- MnHgBeTe₃ (space group #44): revPBE0 (remark: not the ground state) maximum atom-resolved spin moment 4.659 μB